r2SCAN gives SrAs2O6 (P-31m) (at 300 K) a median mean free path (MFP) of heat-conducting phonons of 30 nm, a median vg (heat carriers) of 3.5 km s⁻¹ and a median lifetime of heat-carrying phonons of 9.8 ps. r2SCAN+U predicts that schafarzikite-type MnSb2O4 (at 600 K) has a median mean free path (MFP) of heat-conducting phonons of 6.4 nm, a median vg (heat carriers) of 1.9 km s⁻¹ and a median lifetime of heat-carrying phonons of 3.4 ps. r2SCAN+rVV10 predicts that sodium hexahydroxyplatinate (P-3) (at 300 K) has a median mean free path (MFP) of heat-conducting phonons of 17 nm, a median vg (heat carriers) of 2.1 km s⁻¹ and a median lifetime of heat-carrying phonons of 7.4 ps. r2SCAN+U gives TmVO3 (Pnma) (at 300 K) a median mean free path (MFP) of heat-conducting phonons of 53 nm, a median vg (heat carriers) of 2.8 km s⁻¹ and a median lifetime of heat-carrying phonons of 16 ps. r2SCAN gives ordered TiGe0.5Si1.5 (C2221) (at 600 K) a median mean free path (MFP) of heat-conducting phonons of 32 nm, a median vg (heat carriers) of 4.0 km s⁻¹ and a median lifetime of heat-carrying phonons of 6.6 ps. r2SCAN+U predicts that ZnNi2O4 (I41/a) (at 600 K) has a median mean free path (MFP) of heat-conducting phonons of 42 nm, a median vg (heat carriers) of 3.6 km s⁻¹ and a median lifetime of heat-carrying phonons of 9.7 ps. r2SCAN+U gives MgNiSi2O6 (C2/c) (at 300 K) a median mean free path (MFP) of heat-conducting phonons of 57 nm, a median vg (heat carriers) of 4.5 km s⁻¹ and a median lifetime of heat-carrying phonons of 9.8 ps. r2SCAN+rVV10 predicts that Rb2K2BeAs2 (R-3m) (at 300 K) has a median mean free path (MFP) of heat-conducting phonons of 10 nm, a median vg (heat carriers) of 1.6 km s⁻¹ and a median lifetime of heat-carrying phonons of 5.7 ps.